Calculated properties

Compound  Space group  Theory  Result
erbium cobalt germanide (Er3Co2Ge4)  C2/m  DFT-r2SCAN  n(Er 5d) per atom summed over filled states 2.2; occupied Er 5d band center relative to the Fermi level -2.80 eV; n(Co 3d) per atom summed over filled states 7.9; occupied Co 3d band center relative to the Fermi level -2.08 eV; n(Ge 4s) per atom summed over filled states 1.3; occupied Ge 4s band center relative to the Fermi level -9.06 eV
Na3HBrCl  P21/m  r2SCAN+rVV10  n(H 1s) per atom summed over filled states 1.6; band center ε_1s − E_VBM of occupied H states -0.43 eV; n(Br 4p) per atom summed over filled states 5.7; band center ε_4p − E_VBM of occupied Br states -2.42 eV; n(Cl 3p) per atom summed over filled states 5.8; band center ε_3p − E_VBM of occupied Cl states -3.06 eV
lithium silver gold bromide (LiAg2AuBr6)  P1  r2SCAN+rVV10  formation energy relative to the convex hull 56 meV atom⁻¹; crystal binding energy relative to isolated atoms 2.62 eV atom⁻¹; density 5.61 g/cm³; SOC-corrected formation energy -0.551 eV atom⁻¹
potassium rhodium oxide (KRhO2)  R-3m  DFT-r2SCAN  shortest Rh–O bond length 2.08 Å; shortest K–O bond length 2.63 Å
C14H10N2O5Zn  P2/c  r2SCAN+rVV10 shifted to the HSE06 gap  direct absorption edge (α = 1 μm⁻¹) 3.01 eV; theoretical absorption edge offset above E_g 0.14 eV; direct absorption edge (α = 10 μm⁻¹) 3.48 eV; optical absorption coefficient for vertical transitions at a wavelength of 589 nm 0.00 per μm; ideal solar cell efficiency for a 0.5 μm thick absorber with direct absorption only 4.5 %
calcium magnesium vanadium oxide (CaMg14VO16)  P4/mmm  DFT-r2SCAN  mean-field critical temperature 171 K; paramagnetic Curie–Weiss temperature -169 K; magnon bandwidth W 30 meV; maximum spin-wave velocity 19 km/s; minimum spin-wave velocity 0.14 km/s
Sc-Hf-Ga compound ScHf3Ga12  P4mm  DFT-r2SCAN  interband contribution to ε_2 at 3 eV 25; interband contribution to ε_2 at 5 eV 11
Th-Pt-Cu-Al compound Th2Pt3CuAl4  P-4m2  DFT-r2SCAN  n(Cu 3d) per atom summed over filled states 9.7; occupied Cu 3d band center relative to the Fermi level -3.37 eV; n(Al 3p) per atom summed over filled states 2.2; occupied Al 3p band center relative to the Fermi level -3.09 eV
cobalt disulfide  Pnma  DFT-r2SCAN  n(Co 3d) per atom summed over filled states 7.7; band center ε_3d − E_VBM of occupied Co states -2.57 eV; n(S 3p) per atom summed over filled states 4.3; band center ε_3p − E_VBM of occupied S states -4.62 eV
lanthanum zinc germanide (LaZn2Ge)  P4/mmm  DFT-r2SCAN  rigidity modulus 39.5 GPa; modulus of elasticity 97.9 GPa; Poisson's coefficient ν 0.24; density 6.55 g/cm³; bulk modulus (K) 60.7 GPa; elastic anisotropy index Aᵁ 0.32
BaZnOSe  Cmcm  DFT-r2SCAN  Zn quadrupolar coupling magnitude 4.25 MHz; highest-frequency Zn NQR line 1.13 MHz; oxygen electric field gradient (V_zz) 7.10 ×10²¹ V/m²; O quadrupolar asymmetry parameter η_Q 0.03; O quadrupolar coupling magnitude 4.40 MHz; highest-frequency O NQR line 1.32 MHz
strontium copper germanide (Sr2Cu3Ge)  Fmmm  DFT-r2SCAN  ρλ product along the least favorable axis 140 ×10⁻¹⁶ Ω m²